DFT results

monoclinic hafnia (space group P2₁/c, No. 14), N_O–C_O center, charge 0, spin 1/2, on the O site with 4 Hf at a mean 2.20 Å and the O site with 3 Hf at a mean 2.08 Å, about C1 symmetry, nucleus: C with 1 N at 1.46 Å and 3 Hf at 2.14 to 2.31 Å, part of the defect and with the most spin by DD-PBE0 on HSE06 geometries (remark: this charge is never the stable one) => carbon-13 contact hyperfine coupling 56.0 MHz, axial component b of the carbon-13 hyperfine tensor (A∥ = a + 2b) 51.0 MHz, atomic spin population (Voronoi partitioning) 0.589 electrons
4H-silicon carbide (space group P6₃mc, No. 186), V_Si–O_C center, 4H polytype, charge +1, spin 3/2, on the hexagonal site of C and the quasi-cubic site of Si, about Cs symmetry, nucleus: C with 4 Si at 1.88 to 1.90 Å, 2.9 Å from the atom with the most spin, mean of 4 alike by r2SCAN on HSE06 geometries (remark: a state with opposed spins is lower; not HSE06's ground state; in a test radical the isotropic part was over 25% off the all-electron value) => carbon-13 contact hyperfine coupling 7.84 MHz, axial component b of the carbon-13 hyperfine tensor (A∥ = a + 2b) 1.72 MHz